Computed values

r2SCAN meta-GGA run on N_O with added H near the a-HfO2/a-In2O3 interface, 2.3 Å into the amorphous In2O3 from interface 1 (remark: one site in one model; includes a wider rearrangement of the stack; the passivant doesn't stay bonded at the defect; its depth differs with its charge; not checked against measurements) finished: binding energy (positive if bound) relative to interstitial H 4.9 Å into the amorphous In2O3 (Fermi level at the VBM of amorphous In2O3) = -0.14 eV, binding energy (positive if bound) relative to interstitial H 4.9 Å into the amorphous In2O3 (Fermi level at mid-gap of amorphous In2O3) = -0.14 eV, binding energy (positive if bound) relative to interstitial H 4.9 Å into the amorphous In2O3 (Fermi level at the CBM of amorphous In2O3) = 0.13 eV